RhPt2Pd (P4/mmm, No. 123) | HSE06 (remark: without LO-TO splitting) | maximum zone-center phonon frequency (no LO-TO splitting) 224 cm⁻¹
Ta2VFeCo2 (C2/m, No. 12) | r2SCAN | lowest ω_opt(Γ) (< 0 if imaginary) 109.8 cm⁻¹
Pd6In3HfGa2 (Cmmm, No. 65) | PBEsol | bulk modulus K 146 GPa
PbSiC (P-3m1, No. 164) | HSE12s | density of states N(E) averaged over approximately EF ± 0.2 eV 0.376 states/eV per atom
SrFe2PAs (I4mm, No. 107) | TM | density of states N(E) averaged over approximately EF ± 0.2 eV 0.564 states/eV per atom
aluminum monosulfide (P63/mmc, No. 194) | rVV10 | calculated VBM–CBM gap 1.5 eV
Sc3Pt2Zn (P4/mmm) | HSE06 | G_VRH 56.01 GPa | Hill-averaged Young's modulus 144.3 GPa | c11 180.4 GPa | c12 96.33 GPa | c13 74.97 GPa | c33 170.0 GPa
AlGa3O4F4 (P3m1, No. 156) | HSE06+D3(BJ) | lowest ω_opt(Γ) (< 0 if imaginary) 84.85 cm⁻¹
Ti2AlN (P63/mmc, No. 194), -0.5% isotropic strain within the (0001) plane | CHGNet 0.3.0 (machine-learned potential) | strain-induced change in total energy 0.635 meV per atom | average in-plane stress (tensile positive) -1.529 GPa
TiVB4 (Immm, No. 71) | r2SCAN | electrical resistivity at 300 K 7 μΩ·cm
TiZnB (P-3m1) | PBEsol | bulk modulus K 135 GPa
BiSbTe3 (P2/m, No. 10) | r2SCAN+D3(BJ) | mass density 6.987 g/cm3 | average nearest-neighbour interatomic distance 3.046 Å | cell parameter a 7.522 Å | b lattice parameter 4.333 Å | cell length c 10.71 Å | lattice angle β of the conventional cell 103.6 deg
Zr4AgZn (P4/mmm, No. 123) | MACE-MPA-0 (machine-learned potential) | c44 64.93 GPa | Poisson's ratio (Voigt–Reuss–Hill average) 0.350 | longitudinal acoustic velocity (polycrystalline average) 4.512 km/s | transverse elastic wave velocity in the polycrystal 2.165 km/s | Debye temperature from elastic constants 263.1 K
TiNbMoCu (F-43m), -1% biaxial strain in the (001) plane | HSEsol | mean atomic volume 15 Å³ per atom
Mg2NiN2 (Fmmm, No. 69) | r2SCAN | magnetic moment 0.0 Bohr magnetons per atom
Ti2In (P63/mmc, No. 194) | PBEsol | mean atomic volume 18 Å³ per atom
MgInAlO4 (R3m, No. 160), +1% [0001] uniaxial strain | PBEsol0 | calculated VBM–CBM gap 4.9 eV
NbRh2Hg (I4/mmm, No. 139), -2% isotropic strain within the (001) plane | r2SCAN | cell parameter a 4.063 Å | cell length c 7.600 Å | mass density 13.22 g/cm3 | average nearest-neighbour interatomic distance 2.782 Å | shortest center-to-vertex distance in the Nb coordination polyhedron 2.782 Å | largest Nb–ligand distance in the first coordination shell 2.873 Å
RbGaBr6 (P1, No. 1) | r2SCAN (remark: without LO-TO splitting) | maximum zone-center phonon frequency (no LO-TO splitting) 279 cm⁻¹
niobium diphosphide (C2/m, No. 12), (001) plane strained biaxially by +1%, remaining dimensions unchanged | PBEsol | strain-induced change in total energy 3.796 meV per atom | average in-plane stress (tensile positive) 3.817 GPa
NaCuCdS2 (P3m1, No. 156) | r2SCAN | mean atomic volume 20 Å³ per atom
Li5PS (P4/mmm, No. 123) | PET-MAD-S 1.6+D3(BJ) (machine-learned potential) | c44 54.86 GPa | Poisson's ratio (Voigt–Reuss–Hill average) 0.130 | longitudinal acoustic velocity (polycrystalline average) 7.673 km/s | transverse elastic wave velocity in the polycrystal 5.006 km/s | Debye temperature from elastic constants 683.0 K
Mg4HgS5 (R3m, No. 160) | PBEsol | lowest ω_opt(Γ) (< 0 if imaginary) 27.18 cm⁻¹
V2MoCu (Fm-3m, No. 225) | HSE06 | calculated VBM–CBM gap 0.0 eV